First-principles data

crystal & symmetry & theory & result \\
\hline
Ti2Pd5Pt & Pbam & r2SCAN & unscreened plasma energy of free electrons 2.56 eV; lowest plasmon 9.16 eV; sunlight absorbed by an opaque piece 37 %; daylight through a 10 nm film 9 %; width of hyperbolic range 0.00 eV; mean interband ε2 from 800 to 2500 nm 29 \\
Ag$_3$GaBr$_2$F$_6$ & No. 12 & r2SCAN & plasma frequency 1.04 eV; rms Fermi velocity 1.58 ×10⁵ m/s; resistivity times mean free path 77.7 ×10⁻¹⁶ Ω m²; lowest plasma frequency 0.38 eV; highest plasma frequency 1.41 eV; resistivity times mean free path along best axis 44.1 ×10⁻¹⁶ Ω m² \\
La$_2$Pd$_3$Zn$_2$ & No. 63 & r2SCAN & reflectance (450 nm) 47 %; reflectance (550 nm) 48 %; reflectance (633 nm) 53 %; reflectance (650 nm) 55 % \\
fcc Gd & - & r2SCAN & formation energy 0.06 eV per atom \\
BaBiO(BO$_3$) & No. 12 & r2SCAN & nearest neighbours (B–O) 1.38 Å; nearest neighbours (Bi–O) 2.02 Å; nearest neighbours (Ba–O) 2.84 Å \\
YPt$_4$Ga$_2$ & No. 136 & r2SCAN & reflectance (450 nm) 54 %; reflectance (550 nm) 57 %; reflectance (633 nm) 60 %; reflectance (650 nm) 59 % \\
AuGeS & No. 31 & r2SCAN & shear modulus 21.5 GPa; Young's modulus 59.5 GPa; Poisson ratio 0.39; density 8.26 g/cm³; hydrostatic bulk modulus 86.7 GPa; universal anisotropy index 0.57 \\
SmScSi & I4/mmm & r2SCAN & reflectance (450 nm) 46 %; reflectance (550 nm) 48 %; reflectance (633 nm) 52 %; reflectance (650 nm) 52 % \\